Computed values

a-InZnO (In:Zn = 1:5), Zn atom (with a share of the trapped electrons; neighbours O at 1.93 and 1.96 Å; nearest metal Zn at 2.51 Å; 1.59 Å from the defect) at an O vacancy with one H 2.7 Å away (charge -1; as H on metal; the missing O was bonded to 4 Zn; the metals nearest to the vacant site are Zn at 1.6 Å, Zn at 1.7 Å, Zn at 1.7 Å, Zn at 2.8 Å and Zn at 3.1 Å) / HSE06 ΔSCF on r2SCAN geometries (remark: not checked against measurements; a learned potential made the glass; metals trap two of the electrons, and in HSE06 such forms are almost never as stable as charge +1; without the cell's charged background, about 0.2 eV higher per unit of positive charge) / zinc 2p core-level binding energy minus its mean value in the film without defects: 0.48 eV
amorphous GeSe network, reaction Ge-Se + CH3OH → Ge-OCH3 + H-Se of one molecule with one Ge-Se bond, at one 2.58 Å bond picked as typical, with the attacked Ge bonded to 2 Se and 1 Ge, and the leaving Se to 3 Ge at angles of 92° and 93° to the bond / r2SCAN+rVV10 (remark: not checked against measurements; a learned potential made the glass; includes a lasting rearrangement of the glass) / pre-reaction complex (PRC) formation energy from the free gas molecule and the empty glass host: -0.01 eV
rhombohedral BaTiO3, Fe_i / r²SCAN (remark: a lower state may be missing) / local magnetic moment on the Fe atom in charge state +2, within its PAW sphere: 1.94 μ_B / local magnetic moment on the Fe atom in charge state +1, within its PAW sphere: 1.26 μ_B
clean (111) surface of aluminum, Si atom (bonded to H and 3 Cl, and to Al of the surface) of intact adsorbed SiHCl3, coverage 0.91 per nm² / r2SCAN on r2SCAN+rVV10 geometries (remark: partly dissociated, with a bond stretched by over 18%; at best metastable, as a reacted form is lower) / net Bader charge of the silicon atom in the ground state: 1.35 e / Bader charge on core-ionised Si, counting the hole's positive charge: 0.87 e / Bader electron gain ΔN of the adsorbate in response to core ionization (overestimates the transferred charge): 0.66
monoclinic HfO2 [P21/c], vacancy of O next to a vacancy of O, on the O site with 4 Hf neighbours at a mean 2.20 Å and the O site with 3 Hf neighbours at a mean 2.08 Å, net spin 0 μB at charge +2 and 1 μB at charge +1, in a metastable form at charge +2 / HISS (remark: the pair isn't bound at some charges; such values missed their lab check) / spectral width of the emission at T = 0 K (e⁻ capture, initial q = +2): 0.45 eV
Pd [Fm-3m], F_i, under 1 bar each of HF and H2, if no compound forms / RPBE on rescaled r2SCAN geometries (remark: not checked against measurements; run without spin, though r2SCAN would give the crystal moments) / log10 of the equilibrium concentration of dissolved F in atoms per host atom at 100 °C: -58.4 / log10 of the equilibrium concentration of dissolved F in atoms per host atom at 400 °C: -34.3 / log10 of the equilibrium concentration of dissolved F in atoms per host atom at 800 °C: -23.0
cubic Y2O3 [Ia-3], F_O-H_i pair, charge -1, spin 1/2, about C1 symmetry, nucleus: Y with 6 O at 2.24 to 2.38 Å, 3.66 Å from the atom with the most spin / DD-PBE0 on HSE06 geometries / atomic spin population (Voronoi partitioning): 0.141 electrons
In substituting for Hf near the a-HfO2/a-In3GaZn2O8 interface, 2.1 Å into the amorphous HfO2 from interface 1, at a site bonded to 8 O / HSE (remark: one site in one model; involves a charge at which the stack's own anions bond to each other; this method missed its lab check; includes rebonding) / configuration coordinate displacement ΔQ for the +1/-1 transition: 11.0 amu^½ Å
the gas-phase dissociative electron attachment e⁻ + Y(iPr)Cl2 → Y(iPr)Cl⁻ (rearranged) + Cl / ωB97M-V//ωB97X-D3(BJ) (remark: not checked against measurements) / 0 K thermochemical threshold energy: 4.44 eV
gaseous Mg(SiH3)Cl, name: chloro(silyl)magnesium / G0W0@ωB97X-D3(BJ)//ωB97X-D3(BJ) (remark: not checked against measurements) / binding energy of the occupied level numbered 2 from the HOMO, degenerate sets counted once: 11.4 eV / binding energy of the occupied level numbered 3 from the HOMO, degenerate sets counted once: 12.5 eV / binding energy of the occupied level numbered 4 from the HOMO, degenerate sets counted once: 12.6 eV / binding energy of the occupied level numbered 5 from the HOMO, degenerate sets counted once: 17.6 eV / binding energy of the occupied level numbered 6 from the HOMO, degenerate sets counted once: 23.9 eV
RhSi [Pnma], freestanding (010) thin film (t = 0.46 nm), 3 atomic layers, 300 K, current along [100], by projection on atomic spheres / r²SCAN (remark: magnetic here, unlike the bulk, perhaps spuriously; functionals differ widely on its moments) / proportion of the total ballistic conductance G_bal on the Rh and Si atoms of plane 1 from the top: 35.7 % / proportion of the total ballistic conductance G_bal on the Rh and Si atoms of plane 2 from the top: 28.5 %
reaction Rh(EtCp)(cod)* → Rh(cyclo[CH2CH2CHCHCH2CHCHCH])(EtCp)* + H* on Rh(111) precovered with 5.7 NH per nm², 1.57 nm² cell, cod: 1,5-cyclooctadiene / rev-vdW-DF2 / C-H separation at the saddle point for the dissociating bond: 1.55 Å / absolute value of the transition-state imaginary frequency, frozen slab: 754 cm⁻¹ / net Bader charge on the adsorbate in the activated complex: -0.07 e / ZPE correction to E_a,fwd: -0.24 eV
a-InZnO (In:Zn = 1:1), O atom (bonded to 2 In and 1 Zn; 2.79 Å from the defect) at an O vacancy holding two H (charge 0; as two H on metals; the missing O was bonded to 3 In; nearest metals In at 1.9 Å, In at 2.3 Å, In at 2.4 Å, Zn at 3.2 Å and Zn at 3.3 Å) / r²SCAN (remark: not checked against measurements; a learned potential made the glass; includes a lasting rearrangement of the glass; with the core hole its sign may differ) / initial-state O 1s core-level binding energy shift relative to the O average in the defect-free film: -0.44 eV / initial-state O 1s core-level shift (CLS) from the same atom's binding energy in the pristine structure: -0.25 eV
BH3* → BH2* + H* on Mo(321) precovered with 10.8 F/nm², 1.11 nm² cell / harmonic transition-state theory on optB88-vdW//rev-vdW-DF2 (remark: the same calculation in rev-vdW-DF2 missed its lab check on clean surfaces' barriers; any barrier to entering the layer is left out) / log10 of the reactive sticking coefficient at 300 °C, neglecting site blocking by the layer: 0.0
beta-Si3N4 [P63/m], Re_Si, charge +2, spin 1/2, about Cs symmetry, nucleus: Si with 4 N at 1.71 to 1.79 Å, 3.17 Å from the atom with the most spin / PBEsol on HSE06 geometries (remark: the isotropic part lacks core polarization) / A_iso(²⁹Si): -17.8 MHz / anisotropic HF interaction constant b for ²⁹Si (defined by A∥ = a + 2b): -2.04 MHz
amorphous InGaZnO4, reaction Zn-O + CH3OH → Zn-OCH3 + H-O of one molecule with one Zn-O bond, at one 1.99 Å bond picked as typical, with the attacked Zn bonded to 5 O, and the leaving O to 3 Zn and 1 Ga at angles of 101°, 105° and 132° to the bond, in the product / r2SCAN+rVV10 (remark: a learned potential made the glass; other bonds change too) / Bader charge on the attacked Zn atom: 1.31 e / Bader charge on the leaving O atom: -1.26 e / atoms-in-molecules (AIM) net charge of the molecule's oxygen: -1.20 e / Bader charge q(H) of the transferred atom: 0.63 e
h-BN, C_N-V_N pair, at the measured lattice, charge +1, spin 1/2, about Cs symmetry, nucleus: B with 1 N at 1.41 Å and 1 C at 1.51 Å, 1.51 Å from the atom with the most spin / r2SCAN on HSE06 geometries (remark: in a test radical the isotropic part was over 25% off the all-electron value) / a_iso(¹¹B): -22.5 MHz / dipolar hyperfine coupling T of ¹¹B (A∥ = a_iso + 2T): -2.67 MHz
reaction Al(CH3)3* → Al(CH3)2* + CH3* on Al-terminated RuAl(100) precovered with 2.5 Me-amd per nm², 1.61 nm² cell, Me-amd: N,N'-dimethylacetamidinate / r2SCAN+rVV10//rev-vdW-DF2 (remark: the same calculation in rev-vdW-DF2 missed its lab check on clean surfaces' barriers; the layer rearranges into a higher form than its reference, and a lower one may exist; any barrier to entering the layer is left out) / apparent activation energy relative to the gas-phase reactant: -0.16 eV
the gas-phase abstraction Si(CH3)4 + Br → Si(CH2)(CH3)3 + HBr / collision-limit rate theory on CCSD(T)//ωB97X-D3(BJ) (remark: this method's rates of abstraction were about tenfold off measurements; no saddle was found, and the real rate may be far lower) / log10 of the upper-bound bimolecular rate constant in cm³/(molecule·s) at 100 °C (high-pressure limit): -14.6 / log10 of the upper-bound bimolecular rate constant in cm³/(molecule·s) at 200 °C (high-pressure limit): -12.8 / log10 of the upper-bound bimolecular rate constant in cm³/(molecule·s) at 300 °C (high-pressure limit): -11.7 / log10 of the upper-bound bimolecular rate constant in cm³/(molecule·s) at 400 °C (high-pressure limit): -10.9
gaseous AsH2(iPr), name: isopropylarsine / binary-encounter-Bethe (BEB) theory on G0W0 levels//ωB97X-D3(BJ) (remark: not checked against measurements) / Maxwellian electron-impact ionization rate coefficient at T_e = 2 eV: 4e-16 m³/s / Maxwellian electron-impact ionization rate coefficient at T_e = 3 eV: 3.2e-15 m³/s / Maxwellian electron-impact ionization rate coefficient at T_e = 5 eV: 2e-14 m³/s / Maxwellian electron-impact ionization rate coefficient at T_e = 10 eV: 1e-13 m³/s
RuSi [Pm-3m], in biaxial tension in (111), equal strains in the plane, free along its normal / r²SCAN (remark: past the first instability in r2SCAN) / shortest interatomic distance d(Si–Si) at the highest stress for pairs that were neighbours before straining: 3.25 Å / largest separation of initially neighboring silicon atoms at the highest stress reached: 3.25 Å
amorphous InGaZnO_x (In/Ga/Zn molar ratio 1/1/4), Zn atom (bonded to 4 O; 2.68 Å from the defect) at an O vacancy with one H 3.6 Å away (charge -1; as H on metal; the missing O was bonded to 2 In and 2 Zn; the metals nearest to the vacant site are In at 1.8 Å, In at 2.1 Å, Zn at 2.3 Å, Zn at 2.4 Å and In at 3.5 Å) / HSE06 on r2SCAN geometries (remark: such values missed their lab check; a learned potential made the glass; it may ionize in a larger cell; metals trap two of the electrons, and in HSE06 such forms are almost never as stable as charge +1; the sign means little, as η is near 1) / nuclear quadrupole coupling constant C_Q of ⁶⁷Zn: -20.9 MHz
monoclinic HfO2(010) between W(110) electrodes, W atom (bonded to 1 O at 2.31 Å and 8 W at 2.67 to 3.33 Å; 2.7 Å from the defect's centre; 0.3 Å outside the electrode's outer plane) at Si on Hf's site (2.8 Å into the monoclinic HfO2(010) from the electrode's outer plane) in a stack / r2SCAN ΔSCF (remark: atoms' shifts narrowly missed their lab check; one small model of the interface; includes a wider rearrangement of the stack; atoms move off their sites) / Fermi-level-referenced W 4f7/2 binding energy (calibrated with one measured line): 31.23 eV / E_B(W 4f) − mean E_B(W 4f, defect-free electrode interior): 0.20 eV
reaction Si(OH)(NH2)2(N(SiH3)2) + H2O2 → Si(OH)(NH2)2(OOH) + SiH3(NHSiH3) in aqueous solution, undissociated molecules at 1 mol/L in pure water, no explicit solvent / r2SCAN-D4/SMD//B3LYP-D4 (remark: checked against only a few measurements) / Gibbs free energy of reaction at 25 °C: -26.6 kJ mol⁻¹
the aqueous oxidation of the Ge-Si bond of Ge(SiH3)(OH)2-SiH3 (a cluster model of SiGe) by H2O2, 6 further explicit waters, etchant at 1 mol/L, multistep oxidation / r2SCAN-D4/SMD//B3LYP-D4 (remark: this method missed its lab check; ωB97M-V's barriers for Ge and SiGe are far above those from measured etch rates) / log10 of the pseudo-first-order Eyring rate constant per bond in s⁻¹ at 25 °C and 1 mol/L etchant: 1.4
Ru [P63/mmc], Co solute atom at the (0001) surface, unreconstructed, with the A step (close-packed, with a square microfacet), on the vicinal (01-19) surface with terraces 10.5 Å wide on average, between A and B steps in turn, one Co per 8.1 Å of step, relative to Co in place of a top-layer Ru atom in the terrace's middle / LDA on rescaled PBEsol geometries (remark: not checked against measurements) / substitutional site energy at a step-edge Ru position: -0.26 eV / site energy of the solute embedded in the lower terrace in place of a top-layer ruthenium atom at the step foot: 0.11 eV / site energy as a step-attached adatom (extra Ru atom referenced to the bulk): -0.03 eV / site energy of the solute adsorbed on the terrace, with a bulk reservoir for the extra ruthenium atom: 1.09 eV
gas-phase dissociation Hf(SiCl3)(NMe2)3⁺ (rearranged) → Hf(SiCl3)(NMe2)2⁺ (rearranged) + NMe2 / ωB97M-V//ωB97X-D3(BJ) (remark: not checked against measurements) / E_diss at 0 K: 2.11 eV
amorphous Hf2Si2O5N2 network, reaction Hf-N + H2 → Hf-H + H-N of one molecule with one Hf-N bond, lowest found in a search over such bonds / r2SCAN+rVV10 (remark: this method missed its lab check on reaction energies; a learned potential made the glass; the search is unsure in glasses with a metal; the attacked bond doesn't fully break) / ΔE_rxn (vs. free molecule + empty glass, negative = favourable): -0.50 eV
α-cristobalite SiO2(101) with 4.9 single silanols per nm², band of the skeletal bend at CH bonded to two C and Hf (mixed with the skeletal bend at C bonded to three C and Hf; Hf-C stretch of C bonded to three C and Hf; the 3rd highest in wavenumber of 3 such; 2 modes per cell) at the reacting site after the step O-H* + Hf(MeCp)2Me(OMe) → O-Hf(MeCp)2Me* + MeOH, 1.6 nm² cell / r2SCAN+rVV10 (remark: such values missed their lab check in r2SCAN+rVV10; the product may have lower forms) / intensity-weighted ⟨ν̃_harm⟩: 361 cm⁻¹ / ν̃_harm with H replaced by ²H: 332 cm⁻¹
hydroxylated α-Al2O3 (0001) facet with bridge-bonded OH at a surface concentration of 15.3/nm², C atom (in C3H8AlO2; bonded to 3 H and C; one of 2 alike) of the adsorbed product of the step O-AlMe(OiPr)* + H2O → O-Al(OH)(OiPr)* + CH4 (earlier: AlMe2(OiPr) monomer binds at O-H and loses Me as CH4), coverage 0.73 per nm² / HSE06 ΔSCF on r2SCAN+rVV10 geometries (remark: not checked against measurements; the product may have lower forms) / ΔE_B(C 1s) vs. C bonded to 3 H and C in AlMe2(OiPr)(g): -1.67 eV
interstitial F in amorphous In-Ga oxide (In:Ga = 3:1), at a site where it rests at charge -1 as a fluoride ion, with F bonded to Ga at 1.98 Å, In at 2.24 Å, Fermi level at the conduction band minimum, against ½F2 / HSE06 (relaxed in HSE06) (remark: a learned potential made the glass; not checked against measurements; one site in one model; includes a lasting rearrangement of the glass) / formation energy of the defect in the -1 charge state: -2.63 eV
the (103)[010] symmetric tilt grain boundary in C11b MoSi2, pulled along its normal at 0 K with the lateral lattice held, 36-site bicrystal 3.2 Å across at its narrowest with boundaries 12 Å apart, 450 eV cutoff / r²SCAN (remark: not checked against measurements; usually a few % past an instability) / theoretical strength σ_th (maximum normal stress in tension): 33.6 GPa